PtSr2Zn7 (No. 21), Au(Zn) (site 4 of 5), 1 in 21 by TM => mean density of states in a window of roughly ±0.4 eV centred on E_F 0.470 states/eV per atom
Cu3Al (Pmmn) by HSE12 => mean density of states in a window of roughly ±0.4 eV centred on E_F 0.230 states/eV per atom
Mo2N6TiZr3 (No. 12) by HSE03 => mean density of states in a window of roughly ±0.4 eV centred on E_F 0.313 states/eV per atom
LaOSn (No. 129) by PBEsol => mean density of states in a window of roughly ±0.4 eV centred on E_F 0.267 states/eV per atom
AuIn3Ni2Y3 (No. 157), neutral Vac(Ni), 27-atom cell by PBEsol => mean density of states in a window of roughly ±0.4 eV centred on E_F 0.616 states/eV per atom
SSnTe (No. 109) by PBEsol+D3(BJ) => mean density of states in a window of roughly ±0.4 eV centred on E_F 0.371 states/eV per atom
Au8CaPd4 (No. 12), neutral O(i), 26-atom cell by HSE06 (remark: doubtful) => mean density of states in a window of roughly ±0.4 eV centred on E_F 0.224 states/eV per atom
SrRhCoSi2 (I-4m2), neutral Co vacancy, 25-atom cell by v2-sregTM => mean density of states in a window of roughly ±0.4 eV centred on E_F 0.428 states/eV per atom
Ta (Im-3m), Cr substituting for Ta, 1 in 32 by r²SCAN => mean density of states in a window of roughly ±0.4 eV centred on E_F 1.220 states/eV per atom
PtScY (No. 157), Ti(Y), 1 in 9 by PBEsol => mean density of states in a window of roughly ±0.4 eV centred on E_F 0.993 states/eV per atom
Ge3Pd4Pt4Si (No. 107) by SOGGA => mean density of states in a window of roughly ±0.4 eV centred on E_F 0.192 states/eV per atom, formation energy referenced to the P4/nmm phases of PdPtGe and PdPtSi 1.362 meV/atom
Ca2Ge4Pt3Ta (No. 115) by HSE06 => mean density of states in a window of roughly ±0.4 eV centred on E_F 0.311 states/eV per atom